Computed values

- fluorinated monoclinic HfO2(-111) surface (18.3 F/nm²), C atom (bonded to O and Co; C-O 1.18 Å, C-Co 1.67 Å) of intact adsorbed CoCp(CO)2, at a coverage of 0.76/nm²: HSE06 ΔSCF on r2SCAN+rVV10 geometries (remark: not checked against measurements; the surface is metastable, as it has a lower form; a bond of the surface opens; less sure, as electrons probably drifted into a level that the hole pulls down) core-level C 1s binding-energy shift (relative to C bonded to O and Co in gaseous CoCp(CO)2) 0.23 eV
- elementary step SiH3I* → SiH3* + I* on the Si-terminated (210) surface of HfSi (cell with b < c < a): harmonic transition-state theory on optB88-vdW//rev-vdW-DF2 (remark: the same calculation in rev-vdW-DF2 missed its lab check on barriers; it probably has a faster way to split; no saddle was found on the path) log10(k_rev/s⁻¹) at 300 °C, per site at unit coverages 11.0, log10 γ at 300 °C, γ = reaction probability per gas-surface collision 0.0